| Formula | Symmetry | Case | Theory | Remark | Result |
|---|---|---|---|---|---|
| ZrSiO4 | I41/amd | Ru_i defect | r²SCAN | the spin is unsure; a lower state may be missing | number of singly occupied orbitals in the -2 charge state 0.0; local magnetic moment on the Ru atom in charge state +5, within its PAW sphere 1.83 Bohr magnetons; local magnetic moment on the Ru atom in charge state +4, within its PAW sphere 1.46 Bohr magnetons; local magnetic moment on the Ru atom in charge state +3, within its PAW sphere 0.80 Bohr magnetons; local magnetic moment on the Ru atom in charge state +1, within its PAW sphere 0.82 Bohr magnetons |
| Ge4SeS3 | P-1 | Hf on Ge's site, an ordered alloy, on the 2i site with 3 S neighbours at a mean 2.44 Å | r²SCAN+rVV10 | the spin is unsure | number of singly occupied orbitals in the +2 charge state 0.0; number of singly occupied orbitals in the +1 charge state 1; number of singly occupied orbitals in the 0 charge state 0.0; local magnetic moment on the Hf atom in charge state +1, within its PAW sphere 0.39 Bohr magnetons |
| Aurivillius-phase SrBi2Ta2O9 | Cmc21 | Ce_Sr defect | r²SCAN | the spin is unsure | number of singly occupied orbitals in the +2 charge state 0.0; number of singly occupied orbitals in the +1 charge state 1; local magnetic moment on the Ce atom in charge state +1, within its PAW sphere 0.93 Bohr magnetons |
| c-BP | - | Pb_B defect | r²SCAN | - | number of singly occupied orbitals in the +1 charge state 0.0; number of singly occupied orbitals in the 0 charge state 1; local magnetic moment on the Pb atom in charge state 0, within its PAW sphere 0.03 Bohr magnetons |
| zincblende ZnS | - | Si_S defect | r²SCAN | the spin is unsure | number of singly occupied orbitals in the +4 charge state 0.0; number of singly occupied orbitals in the 0 charge state 2; number of singly occupied orbitals in the -1 charge state 1; number of singly occupied orbitals in the -2 charge state 0.0; local magnetic moment on the Si atom in charge state 0, within its PAW sphere 0.38 Bohr magnetons |
| ceria (CeO2) | - | Ag_i defect | r²SCAN | the spin is unsure; a lower state may be missing | number of singly occupied orbitals in the +2 charge state 1; number of singly occupied orbitals in the +1 charge state 0.0; local magnetic moment on the Ag atom in charge state +2, within its PAW sphere 0.30 Bohr magnetons |
| ordered Sc0.125Al0.875N | Cm | Sr_Al defect, ordered alloy, Wyckoff position 2a, coordinated by 4 N at an average distance of 1.91 Å | r²SCAN | the spin is unsure | number of singly occupied orbitals in the 0 charge state 1; number of singly occupied orbitals in the -1 charge state 0.0 |
| ordered In0.25Al0.75As | P-43m | Ca_In defect, alloy with ordered site occupancies | r²SCAN | - | number of singly occupied orbitals in the 0 charge state 1; number of singly occupied orbitals in the -1 charge state 0.0 |
| zincblende GaSb | - | Ru_i defect | r²SCAN+rVV10 | the spin is unsure; a lower state may be missing; the guest may have taken a host atom's site | number of singly occupied orbitals in the +2 charge state 0.0 |
| ordered Mg0.25Zn0.75Se | P-43m | C_Zn defect, alloy with ordered site occupancies | r²SCAN | the spin is unsure | number of singly occupied orbitals in the +2 charge state 0.0; number of singly occupied orbitals in the +1 charge state 1; number of singly occupied orbitals in the 0 charge state 0.0; number of singly occupied orbitals in the -1 charge state 1; number of singly occupied orbitals in the -2 charge state 2; number of singly occupied orbitals in the -3 charge state 1 |
| ordered Ga0.75Al0.25P | P-43m | Ru_Ga defect, alloy with ordered site occupancies | r²SCAN | the spin is unsure | number of singly occupied orbitals in the +1 charge state 0.0; number of singly occupied orbitals in the 0 charge state 1; number of singly occupied orbitals in the -2 charge state 3; local magnetic moment on the Ru atom in charge state 0, within its PAW sphere 0.49 Bohr magnetons; local magnetic moment on the Ru atom in charge state -2, within its PAW sphere 1.54 Bohr magnetons |
| Zn4SeS3 | P-43m | Ge on Se's site, an ordered alloy | r²SCAN | the spin is unsure | number of singly occupied orbitals in the +1 charge state 3; number of singly occupied orbitals in the 0 charge state 2; number of singly occupied orbitals in the -1 charge state 1; number of singly occupied orbitals in the -2 charge state 0.0 |
| cubic La2O3 | - | Ta_La defect, Wyckoff 24d, CN = 6 (O), d_avg = 2.45 Å | r²SCAN | the spin is unsure | number of singly occupied orbitals in the +1 charge state 1 |
| ordered AlSb0.125As0.875 | F-43m | C_i defect, alloy with ordered site occupancies | r²SCAN | the spin is unsure; a lower state may be missing | number of singly occupied orbitals in the +1 charge state 1; number of singly occupied orbitals in the 0 charge state 2; number of singly occupied orbitals in the -1 charge state 1; number of singly occupied orbitals in the -2 charge state 0.0; local magnetic moment on the C atom in charge state +1, within its PAW sphere 0.38 Bohr magnetons; local magnetic moment on the C atom in charge state 0, within its PAW sphere 0.44 Bohr magnetons |
| GeSi3 | P-4m2 | Ce atom occupying a Ge lattice site, an ordered alloy | r²SCAN | the spin is unsure | number of singly occupied orbitals in the +1 charge state 1; number of singly occupied orbitals in the -1 charge state 1; local magnetic moment on the Ce atom in charge state +1, within its PAW sphere 0.92 Bohr magnetons; local magnetic moment on the Ce atom in charge state -1, within its PAW sphere 0.92 Bohr magnetons |
| ordered Ga0.875Al0.125As | F-43m | Ti_Ga defect, ordered alloy, 24g site, 4 As neighbours at a mean 2.46 Å | r²SCAN | the spin is unsure | number of singly occupied orbitals in the +1 charge state 0.0; number of singly occupied orbitals in the 0 charge state 1; number of singly occupied orbitals in the -1 charge state 2; local magnetic moment on the Ti atom in charge state 0, within its PAW sphere 0.86 Bohr magnetons; local magnetic moment on the Ti atom in charge state -1, within its PAW sphere 1.41 Bohr magnetons |
| ordered Mg0.5Zn0.5Se | P-4m2 | La_Zn defect, alloy with ordered site occupancies | r²SCAN+rVV10 | - | number of singly occupied orbitals in the +1 charge state 0.0; number of singly occupied orbitals in the 0 charge state 1 |
| trigonal YOF | - | yttrium-site vanadium | r²SCAN | - | number of singly occupied orbitals in the +2 charge state 0.0; number of singly occupied orbitals in the +1 charge state 1; number of singly occupied orbitals in the 0 charge state 2; number of singly occupied orbitals in the -1 charge state 3; number of singly occupied orbitals in the -2 charge state 4; number of singly occupied orbitals in the -3 charge state 3 |
| rhombohedral LaAlO3 | R-3c | interstitial Ag | r²SCAN | the spin is unsure; a lower state may be missing; the guest may have taken a host atom's site | number of singly occupied orbitals in the -1 charge state 0.0 |
| ordered In0.25Al0.75P | P-43m | Bi_In defect, alloy with ordered site occupancies | r²SCAN | - | number of singly occupied orbitals in the +2 charge state 0.0; number of singly occupied orbitals in the +1 charge state 1; number of singly occupied orbitals in the 0 charge state 0.0; local magnetic moment on the Bi atom in charge state +1, within its PAW sphere -0.01 Bohr magnetons |